Task: estimate the CCSD(T)//ωB97X-D3(BJ) result for the gas-phase dissociative electron attachment e⁻ + SiF2(NMe2) → SiF2 + NMe2⁻ (remark: not checked against measurements).
Answer: thermodynamic threshold energy at 0 K 1.55 eV

Q: What does PBE0-D3(BJ)//ωB97X-D3(BJ) give for dissociative electron capture by gaseous WF5(NH2) to give WF4(NH2)⁻ and atomic fluorine (remark: not checked against measurements)?
A: The thermodynamic threshold energy at 0 K is 2.92 eV.

Q: What does PBE0-D3(BJ)//ωB97X-D3(BJ) give for the gas-phase dissociative electron attachment e⁻ + iPrNH2 → CH3CHNH2⁻ + CH3 (parent molecule: isopropylamine) (remark: not checked against measurements)?
A: The thermodynamic threshold energy at 0 K is 3.96 eV.

Q: What does ωB97M-V//ωB97X-D3(BJ) give for the gas-phase dissociative electron attachment e⁻ + Si(OH)3(OEt) → Si(OH)2(OEt) + OH⁻ (remark: not checked against measurements)?
A: The thermodynamic threshold energy at 0 K is 4.22 eV.

Task: estimate the B2GP-PLYP-D3(BJ)//ωB97X-D3(BJ) result for the gas-phase electron-impact dissociative ionization Si2H5Cl + e⁻ → SiH2ClSiH2⁺ (rearranged) + H + 2e⁻ (parent molecule: chlorodisilane) (remark: not checked against measurements).
Answer: thermodynamic threshold energy at 0 K 10.89 eV

Task: estimate the ωB97M-V//ωB97X-D3(BJ) result for the gas-phase dissociative ionization e⁻ + EtCHO → C2H5 + HCO⁺ + 2 e⁻ (parent molecule: propanal).
Answer: thermodynamic threshold energy at 0 K 11.74 eV

Q: What does PBE0-D3(BJ)//ωB97X-D3(BJ) give for dissociative ionization of gas-phase SiHCl2I by electron impact to give SiHCl2⁺ + I + 2e⁻ (remark: not checked against measurements)?
A: The thermodynamic threshold energy at 0 K is 11.00 eV.

Q: What does PBE0-D3(BJ)//ωB97X-D3(BJ) give for the gas-phase dissociative ionization e⁻ + CH2=C=O → CO⁺ + CH2 + 2 e⁻ (parent molecule: ketene)?
A: The thermodynamic threshold energy at 0 K is 17.59 eV.

Task: estimate the r²SCAN-D4//ωB97X-D3(BJ) result for electron-impact ion-pair formation from gas-phase COS giving CS⁺ and O⁻ (remark: not checked against measurements).
Answer: thermodynamic threshold energy at 0 K 17.02 eV

Task: estimate the ωB97M-V//ωB97X-D3(BJ) result for the gas-phase dissociative ionization e⁻ + RuI(CO)3 → Ru(CO)3⁺ + I + 2 e⁻ (remark: not checked against measurements).
Answer: thermodynamic threshold energy at 0 K 9.74 eV

Task: estimate the PBE0-D3(BJ)//ωB97X-D3(BJ) result for dissociative ionization of gas-phase VO(OH)3 by electron impact to give V(OH)3⁺ + O + 2e⁻ (remark: not checked against measurements).
Answer: thermodynamic threshold energy at 0 K 13.42 eV

Q: What does B2GP-PLYP-D3(BJ)//ωB97X-D3(BJ) give for the MoOCl3 + Cl⁺ + 2e⁻ channel in the electron ionization of gas-phase MoOCl4 (remark: not checked against measurements)?
A: The thermodynamic threshold energy at 0 K is 15.10 eV.

Task: estimate the r²SCAN-D4//ωB97X-D3(BJ) result for dissociative ionization of gas-phase AlCl2Br by electron impact to give AlCl2⁺ + Br + 2e⁻ (remark: not checked against measurements).
Answer: thermodynamic threshold energy at 0 K 12.15 eV

Q: What does CCSD(T)//ωB97X-D3(BJ) give for electron-impact ion-pair formation from gas-phase AsCl2(NCO) yielding AsCl2⁺ and NCO⁻ (remark: not checked against measurements)?
A: The thermodynamic threshold energy at 0 K is 8.32 eV.

Task: estimate the ωB97M-V//ωB97X-D3(BJ) result for the gas-phase dissociative electron attachment e⁻ + WO2H(OiPr) → WO2(OiPr) + H⁻ (remark: not checked against measurements).
Answer: thermodynamic threshold energy at 0 K 2.68 eV

Q: What does ωB97M-V//ωB97X-D3(BJ) give for dissociative electron capture by gaseous CH2I to give CH2 + I⁻ (remark: not checked against measurements)?
A: The thermodynamic threshold energy at 0 K is -0.19 eV.

Q: What does CCSD(T)//ωB97X-D3(BJ) give for electron-impact ion-pair formation from gas-phase NiClBr giving NiCl⁺ and Br⁻ (remark: not checked against measurements)?
A: The thermodynamic threshold energy at 0 K is 9.26 eV.

Q: What does CCSD(T)//ωB97X-D3(BJ) give for the gas-phase ion-pair formation e⁻ + HfOBr2 → HfBr2⁺ + O⁻ + e⁻ (remark: not checked against measurements)?
A: The thermodynamic threshold energy at 0 K is 13.44 eV.

Task: estimate the r²SCAN-D4//ωB97X-D3(BJ) result for the HfCl4⁺ + NH3 + 2e⁻ channel in electron ionization of gas-phase HfCl4(NH3) (remark: not checked against measurements).
Answer: thermodynamic threshold energy at 0 K 12.14 eV

Q: What does ωB97M-V//ωB97X-D3(BJ) give for dissociative electron capture by RuH2(PF3)2 in the gas phase giving RuH2(PF3) + PF3⁻ (remark: not checked against measurements)?
A: The thermodynamic threshold energy at 0 K is 1.98 eV.

Task: estimate the B2GP-PLYP-D3(BJ)//ωB97X-D3(BJ) result for the gas-phase dissociative electron attachment e⁻ + Ti(CF3)(OMe)3 → Ti(OMe)3 + CF3⁻ (remark: not checked against measurements).
Answer: thermodynamic threshold energy at 0 K 1.05 eV

Q: What does PBE0-D3(BJ)//ωB97X-D3(BJ) give for dissociative ionization of gas-phase BFCl2 by electron impact to give BFCl⁺ + Cl + 2e⁻ (remark: not checked against measurements)?
A: The thermodynamic threshold energy at 0 K is 13.07 eV.

Task: estimate the CCSD(T)//ωB97X-D3(BJ) result for dissociative ionization of gas-phase ZnBrI by electron impact to give ZnI⁺ + Br + 2e⁻ (remark: not checked against measurements).
Answer: thermodynamic threshold energy at 0 K 12.11 eV

Q: What does r²SCAN-D4//ωB97X-D3(BJ) give for dissociative electron capture by gaseous SiHFI2 to give SiFI2⁻ and atomic hydrogen (remark: not checked against measurements)?
A: The thermodynamic threshold energy at 0 K is 0.60 eV.

Q: What does CCSD(T)//ωB97X-D3(BJ) give for dissociative electron capture by gaseous MoO2H to give MoO2⁻ and atomic hydrogen (remark: not checked against measurements; some of this molecule's thresholds have a large triples correction)?
A: The thermodynamic threshold energy at 0 K is 1.00 eV.

Task: estimate the r²SCAN-D4//ωB97X-D3(BJ) result for ion-pair dissociation of gaseous SrI into Sr⁺ and I⁻ by electron impact (remark: not checked against measurements; the neutral has a lower form).
Answer: thermodynamic threshold energy at 0 K 5.66 eV

Q: What does r²SCAN-D4//ωB97X-D3(BJ) give for the gas-phase electron-impact dissociative ionization Ru(NH3) + e⁻ → NH3⁺ + Ru + 2e⁻ (remark: not checked against measurements; a ground state's spin is unsure; an atom's spin-orbit lowering may be too small)?
A: The thermodynamic threshold energy at 0 K is 10.38 eV.

Q: What does CCSD(T)//ωB97X-D3(BJ) give for the gas-phase dissociative electron attachment e⁻ + RuOF2 → RuF2⁻ + O (remark: not checked against measurements; some of this molecule's thresholds have a large triples correction)?
A: The thermodynamic threshold energy at 0 K is 2.26 eV.

Q: What does CCSD(T)//ωB97X-D3(BJ) give for electron-impact ion-pair formation from gas-phase SiH3O giving SiH3⁺ and O⁻ (parent molecule: siloxy radical) (remark: not checked against measurements)?
A: The thermodynamic threshold energy at 0 K is 11.21 eV.

Q: What does B2GP-PLYP-D3(BJ)//ωB97X-D3(BJ) give for the gas-phase dissociative electron attachment e⁻ + SnMe(OH)2 → Sn(OH)2⁻ + CH3 (remark: not checked against measurements)?
A: The thermodynamic threshold energy at 0 K is 0.20 eV.

Task: estimate the CCSD(T)//ωB97X-D3(BJ) result for the gas-phase dissociative electron attachment e⁻ + SiMe2(nBu) → SiMe2⁻ + nBu (remark: not checked against measurements).
Answer: thermodynamic threshold energy at 0 K 2.08 eV

Q: What does PBE0-D3(BJ)//ωB97X-D3(BJ) give for electron-impact ion-pair formation from gas-phase VOF giving VO⁺ and F⁻ (remark: not checked against measurements)?
A: The thermodynamic threshold energy at 0 K is 9.71 eV.